With LDA on r2SCAN+rVV10 geometries, we obtain for the WN(0001)/w-AlN(0001)/WN(0001) junction in short circuit with N termination of both electrodes (8-cation-plane slab, WN in the NiAs structure epitaxially strained to the slab, atomically abrupt contacts, no domain walls) (remark: the same calculation in HSE06 missed its lab check; an electrode reconstructed; sensitive to spin) an electron barrier (interface that the polarization points away from) of 3.53 eV, an electron barrier (interface that the polarization points toward) of 3.61 eV, a hole barrier (interface that the polarization points away from) of 0.79 eV and a hole barrier (interface that the polarization points toward) of 0.71 eV.
Calculations on (100)-oriented t-Hf0.5Zr0.5O2 (P42/nmc) between two tungsten (110) electrodes shorted together (8 cation planes thick, ordered alloy, clamped to the polar phase's lattice, pseudocubic indices, fourfold axis in the plane along the polar phase's long axis, bcc W strained to fit the film, abrupt single-domain model) with RPBE on r2SCAN+rVV10 geometries (remark: the same calculation in HSE06 missed its lab check) yield an electron barrier (mean of both interfaces) of 0.98 eV and a hole barrier (mean of both interfaces) of 3.38 eV.
With PBEsol with a finer k-mesh on r2SCAN+rVV10 geometries, we obtain for the Al(111)/wz-Al0.67Sc0.33N(0001)/Al(111) heterostructure under short-circuit conditions (8 cation planes thick, ordered alloy with zigzag chains of the rarer cation, fcc Al strained to fit the film, abrupt single-domain model, with 1/3 H added for each outermost cation at its top interface, polarized toward the top interface) (remark: the same calculation in HSE06 missed its lab check; an electrode reconstructed) an electron barrier (interface that the polarization points away from) of 0.61 eV, an electron barrier (interface that the polarization points toward) of 0.66 eV, a hole barrier (interface that the polarization points away from) of 2.18 eV and a hole barrier (interface that the polarization points toward) of 2.13 eV.
With RPBE on r2SCAN+rVV10 geometries, we obtain for an MFM capacitor at V = 0 (film: Pca21 HfO2 (111), both electrodes: MoN (0001) with Mo termination) (film: 6 cation layers, single domain, electrodes: NiAs-type MoN strained to film, interfaces: abrupt, polarization reference: cubic fluorite) (remark: the same calculation in HSE06 missed its lab check; the electrode is strained by up to 5.9%) an electron barrier (interface that the polarization points away from) of 1.56 eV, an electron barrier (interface that the polarization points toward) of 1.47 eV, a hole barrier (interface that the polarization points away from) of 2.98 eV and a hole barrier (interface that the polarization points toward) of 3.08 eV.
Calculations on a shorted PbTiO3-based FeCAP (P4mm phase, (001) orientation) with Pt(001) electrodes (13 cation planes thick, ending in TiO2, fcc Pt strained to fit the film, abrupt single-domain model) with TASK on r2SCAN+rVV10 geometries (remark: the same calculation in HSE06 missed its lab check; a band edge is near the Fermi level in r2SCAN+rVV10, so carriers may spill into the film) yield an electron barrier (interface that the polarization points away from) of 1.02 eV, an electron barrier (interface that the polarization points toward) of 0.41 eV, a hole barrier (interface that the polarization points away from) of 1.51 eV and a hole barrier (interface that the polarization points toward) of 2.12 eV.
With self-consistent HSE06 on r2SCAN+rVV10 geometries, we obtain for a shorted thin-film capacitor of wurtzite-structured Al0.67Sc0.33N(0001) with N-terminated HfN(111) as top and bottom electrodes (8-cation-plane alloy slab with ordered zigzag chains of the minor cation, HfN in the NaCl structure epitaxially strained to the slab, atomically abrupt contacts, no domain walls) (remark: the same calculation in HSE06 missed its lab check; an electrode reconstructed; a hybrid is unreliable in the metal) an electron barrier (interface that the polarization points away from) of 2.37 eV, an electron barrier (interface that the polarization points toward) of 1.46 eV, a hole barrier (interface that the polarization points away from) of 1.66 eV and a hole barrier (interface that the polarization points toward) of 2.58 eV.
Calculations on a shorted capacitor of wurtzite Al0.67Sc0.33N (0001) between RuO2-ended SrRuO3(001) electrodes (8 cation planes thick, ordered alloy with zigzag chains of the rarer cation, cubic perovskite SrRuO3 strained to fit the film, single domain) with LDA on r2SCAN+rVV10 geometries (remark: the same calculation in HSE06 missed its lab check; the electrode is strained by up to 6.2%; an electrode reconstructed; an interface reacted; a band edge is near the Fermi level in r2SCAN+rVV10, so carriers may spill into the film) yield an electron barrier (interface that the polarization points away from) of 2.24 eV, an electron barrier (interface that the polarization points toward) of 1.02 eV, a hole barrier (interface that the polarization points away from) of 0.05 eV and a hole barrier (interface that the polarization points toward) of 1.27 eV.
Calculations on an MFM capacitor of tetragonal (P4mm) BaTiO3 (001) with its TiC(001) top and bottom electrodes shorted (16 cation planes thick, ending in TiO2 below and BaO above, rock-salt TiC strained to fit the film, abrupt single-domain model, polarized away from the top interface) with r2SCAN+rVV10 (remark: the same calculation in HSE06 missed its lab check; the electrode is strained by up to 8.2%; sensitive to the k-mesh; carriers spilled into the film in r2SCAN+rVV10, so barriers and fields reflect a pinned band edge, not the interface) yield an electron barrier (interface that the polarization points away from) of -0.15 eV, an electron barrier (interface that the polarization points toward) of -0.13 eV, a hole barrier (interface that the polarization points away from) of 2.38 eV and a hole barrier (interface that the polarization points toward) of 2.36 eV.
With PBEsol with a finer k-mesh on r2SCAN+rVV10 geometries, we obtain for a polar Pca2_1 Hf0.5Zr0.5O2(001) slab between the (111) faces of two palladium electrodes shorted together (8 cation planes in the ordered alloy film, lattice mismatch taken up by straining the fcc palladium, sharp-interface monodomain model, polarization relative to the cubic fluorite parent) (remark: the same calculation in HSE06 missed its lab check; the electrode is strained by up to 5.4%) an electron barrier (interface that the polarization points away from) of 2.18 eV, an electron barrier (interface that the polarization points toward) of 2.49 eV, a hole barrier (interface that the polarization points away from) of 1.86 eV and a hole barrier (interface that the polarization points toward) of 1.55 eV.
With RPBE on r2SCAN+rVV10 geometries, we obtain for a shorted capacitor of tetragonal (P4mm) PbTiO3 (001) between VO2-ended SrVO3(001) electrodes (17 cation planes thick, ending in PbO, cubic perovskite SrVO3 strained to fit the film, abrupt single-domain model) (remark: the same calculation in HSE06 missed its lab check; carriers spilled into the film in r2SCAN+rVV10, so barriers and fields reflect a pinned band edge, not the interface) an electron barrier (interface that the polarization points away from) of 0.60 eV, an electron barrier (interface that the polarization points toward) of -0.40 eV, a hole barrier (interface that the polarization points away from) of 1.13 eV and a hole barrier (interface that the polarization points toward) of 2.14 eV.
Calculations on the Mo(110)/wz-Al0.67Sc0.33N(0001)/Mo(110) heterostructure under short-circuit conditions (abrupt-interface single-domain slab with 6 cation planes, minority cations forming ordered zigzag chains, film lattice imposed in plane on bcc Mo) with LDA on r2SCAN+rVV10 geometries (remark: the same calculation in HSE06 missed its lab check; the film is so thin that its interfaces distort its middle) yield an electron barrier (interface that the polarization points away from) of 0.65 eV, an electron barrier (interface that the polarization points toward) of 1.10 eV, a hole barrier (interface that the polarization points away from) of 2.09 eV and a hole barrier (interface that the polarization points toward) of 1.63 eV.
With PBEsol with a finer k-mesh on r2SCAN+rVV10 geometries, we obtain for a shorted thin-film capacitor of wurtzite-structured Ga0.67Sc0.33N(0001) with Ta-terminated TaN(111) as top and bottom electrodes (t = 8 cation layers, cation-ordered alloy (minority species in zigzag chains), TaN (B1) strained to lattice-match the film, monodomain state) (remark: the same calculation in HSE06 missed its lab check; the electrode is strained by up to 6.5%; an interface reacted) an electron barrier (interface that the polarization points away from) of 1.49 eV, an electron barrier (interface that the polarization points toward) of 0.79 eV, a hole barrier (interface that the polarization points away from) of 1.50 eV and a hole barrier (interface that the polarization points toward) of 2.20 eV.
With TASK on r2SCAN+rVV10 geometries, we obtain for a shorted thin-film capacitor of wurtzite-structured AlN(0001) with Ti-terminated TiC(111) as top and bottom electrodes (8 cation layers, mismatch taken up by straining the rock-salt TiC, abrupt interfaces, no domain walls) (remark: the same calculation in HSE06 missed its lab check) an electron barrier (interface that the polarization points away from) of 2.68 eV, an electron barrier (interface that the polarization points toward) of 3.66 eV, a hole barrier (interface that the polarization points away from) of 3.35 eV and a hole barrier (interface that the polarization points toward) of 2.38 eV.
Calculations on a shorted thin-film capacitor of wurtzite-structured GaN(0001) with Zr-terminated ZrN(111) as top and bottom electrodes (8 cation layers, mismatch taken up by straining the rock-salt ZrN, abrupt interfaces, no domain walls) with RPBE on r2SCAN+rVV10 geometries (remark: the same calculation in HSE06 missed its lab check; carriers spilled into the film in r2SCAN+rVV10, so barriers and fields reflect a pinned band edge, not the interface; in GaN, electron barriers came out too high and hole barriers too low) yield an electron barrier (interface that the polarization points away from) of -0.92 eV, an electron barrier (interface that the polarization points toward) of 0.63 eV, a hole barrier (interface that the polarization points away from) of 2.90 eV and a hole barrier (interface that the polarization points toward) of 1.35 eV.
Calculations on a P4mm BaTiO3(001) slab between two SrO-terminated SrRuO3(001) electrodes held at the same potential (TiO2-terminated film of 17 cation planes under -3% biaxial strain, cubic perovskite SrRuO3 electrodes coherently strained to the film, sharp interfaces, monodomain) with TASK on r2SCAN+rVV10 geometries (remark: the same calculation in HSE06 missed its lab check; sensitive to spin; carriers spilled into the film in r2SCAN+rVV10, so barriers and fields reflect a pinned band edge, not the interface) yield an electron barrier (interface that the polarization points away from) of 1.67 eV, an electron barrier (interface that the polarization points toward) of 0.06 eV, a hole barrier (interface that the polarization points away from) of 1.02 eV and a hole barrier (interface that the polarization points toward) of 2.63 eV.
Calculations on a shorted capacitor of polar (Pca21) Hf0.5Zr0.5O2 (001) between Mo(110) electrodes (8 cation planes thick, ordered alloy, bcc Mo strained to fit the film, abrupt single-domain model, polarization counted from cubic fluorite, with 1/2 O removed and 1/2 N added for each outermost cation at its top interface, polarized away from the top interface) with RPBE on r2SCAN+rVV10 geometries (remark: the same calculation in HSE06 missed its lab check) yield an electron barrier (interface that the polarization points away from) of 1.34 eV, an electron barrier (interface that the polarization points toward) of 1.26 eV, a hole barrier (interface that the polarization points away from) of 2.82 eV and a hole barrier (interface that the polarization points toward) of 2.89 eV.
With PBEsol on r2SCAN+rVV10 geometries, we obtain for a shorted thin-film capacitor of wurtzite-structured GaN(0001) with Ta-terminated TaN(111) as top and bottom electrodes (8 cation planes across the film, misfit taken up by straining the rock-salt TaN, single-domain configuration) (remark: the same calculation in HSE06 missed its lab check; an interface reacted; a band edge is near the Fermi level in r2SCAN+rVV10, so carriers may spill into the film; in GaN, electron barriers came out too high and hole barriers too low) an electron barrier (interface that the polarization points away from) of 0.36 eV, an electron barrier (interface that the polarization points toward) of -0.11 eV, a hole barrier (interface that the polarization points away from) of 1.58 eV and a hole barrier (interface that the polarization points toward) of 2.05 eV.
With PBEsol on r2SCAN+rVV10 geometries, we obtain for a polar Pca2_1 ZrO2(001) slab between the (111) faces of two palladium electrodes shorted together (8-cation-layer monodomain film, abrupt interfaces, face-centered cubic palladium strained to match, cubic fluorite as the polarization reference) (remark: the same calculation in HSE06 missed its lab check; the electrode is strained by up to 5.9%) an electron barrier (interface that the polarization points away from) of 2.00 eV, an electron barrier (interface that the polarization points toward) of 2.31 eV, a hole barrier (interface that the polarization points away from) of 1.83 eV and a hole barrier (interface that the polarization points toward) of 1.52 eV.
Calculations on a shorted thin-film capacitor of wurtzite-structured Zn0.67Mg0.33O(0001) with Ta-terminated TaN(111) as top and bottom electrodes (t = 8 cation layers, cation-ordered alloy (minority species in zigzag chains), TaN (B1) strained to lattice-match the film, monodomain state) with RPBE on r2SCAN+rVV10 geometries (remark: the same calculation in HSE06 missed its lab check; an interface reacted; carriers spilled into the film in r2SCAN+rVV10, so barriers and fields reflect a pinned band edge, not the interface) yield an electron barrier (interface that the polarization points away from) of -0.08 eV, an electron barrier (interface that the polarization points toward) of -0.50 eV, a hole barrier (interface that the polarization points away from) of 1.91 eV and a hole barrier (interface that the polarization points toward) of 2.34 eV.
With RPBE on r2SCAN+rVV10 geometries, we obtain for a polar Pca2_1 Hf0.5Zr0.5O2(001) slab between the (110) faces of two tantalum electrodes shorted together (thickness 8 cation planes, chemically ordered alloy, bcc-Ta strained in plane to the ferroelectric, atomically sharp interfaces, monodomain, polarization with respect to the cubic fluorite phase) (remark: the same calculation in HSE06 missed its lab check) an electron barrier (interface that the polarization points away from) of 1.06 eV, an electron barrier (interface that the polarization points toward) of 1.41 eV, a hole barrier (interface that the polarization points away from) of 3.11 eV and a hole barrier (interface that the polarization points toward) of 2.76 eV.
With HSE06 band edges on the r2SCAN+rVV10 line-up, we obtain for a shorted thin-film capacitor of wurtzite-structured Al0.67Sc0.33N(0001) with Ta-terminated TaC(111) as top and bottom electrodes (8-cation-plane alloy slab with ordered zigzag chains of the minor cation, TaC in the NaCl structure epitaxially strained to the slab, atomically abrupt contacts, no domain walls) (remark: this method missed its lab check; carriers spilled into the film in r2SCAN+rVV10, so barriers and fields reflect a pinned band edge, not the interface) an electron barrier (interface that the polarization points away from) of 1.22 eV, an electron barrier (interface that the polarization points toward) of -0.02 eV, a hole barrier (interface that the polarization points away from) of 2.61 eV and a hole barrier (interface that the polarization points toward) of 3.85 eV.
Calculations on a shorted BaTiO3-based FeCAP (P4mm phase, (001) orientation) with Cr(001) electrodes (16 cation planes thick, ending in TiO2 below and BaO above, bcc Cr strained to fit the film, single domain, polarized away from the top interface) with spin-polarized r2SCAN+rVV10 on geometries relaxed without spin (remark: the same calculation in HSE06 missed its lab check; an interface reacted; carriers spilled into the film in r2SCAN+rVV10, so barriers and fields reflect a pinned band edge, not the interface) yield an electron barrier (interface that the polarization points away from) of -0.43 eV, an electron barrier (interface that the polarization points toward) of 0.02 eV, a hole barrier (interface that the polarization points away from) of 2.67 eV and a hole barrier (interface that the polarization points toward) of 2.22 eV.
Calculations on a shorted thin-film capacitor of wurtzite-structured AlN(0001) with N-terminated HfN(111) as top and bottom electrodes (8 cation layers, mismatch taken up by straining the rock-salt HfN, abrupt interfaces, no domain walls) with PBEsol on r2SCAN+rVV10 geometries (remark: the same calculation in HSE06 missed its lab check) yield an electron barrier (interface that the polarization points away from) of 0.79 eV, an electron barrier (interface that the polarization points toward) of 2.37 eV, a hole barrier (interface that the polarization points away from) of 3.47 eV and a hole barrier (interface that the polarization points toward) of 1.89 eV.
Calculations on a shorted capacitor of wurtzite Zn0.67Mg0.33O (0001) between Pt(111) electrodes (8 cation planes thick, ordered alloy with zigzag chains of the rarer cation, fcc Pt strained to fit the film, abrupt single-domain model) with PBEsol with a finer k-mesh on r2SCAN+rVV10 geometries (remark: the same calculation in HSE06 missed its lab check; a band edge may be pinned at the Fermi level) yield an electron barrier (interface that the polarization points away from) of 0.12 eV, an electron barrier (interface that the polarization points toward) of 0.68 eV, a hole barrier (interface that the polarization points away from) of 1.49 eV and a hole barrier (interface that the polarization points toward) of 0.93 eV.